Computed values

tetragonal CuZrHf (#107) by r²SCAN => average volume per atom 19 Å³/atom
hexagonal CuNi (#187) by revPBE => average Fermi velocity 3.459 10⁵ m/s, maximum spin magnetic moment on a single atom 0.180 μB
cubic Mg2Si (magnesium silicide) (#225) by PBE => computed Eg 0.2 eV; vs expt.: band gap = 0.77 eV (cubic)
Pd (Fm-3m), +1% uniaxial strain along [111] by PBE => electronic DOS in a window of about ±0.2 eV centered on the Fermi energy 2.250 states/eV per atom, average Fermi velocity 2.738 10⁵ m/s, energy relative to the unstrained structure 0.736 meV atom⁻¹, σ_uniaxial (tensile > 0) 1.613 GPa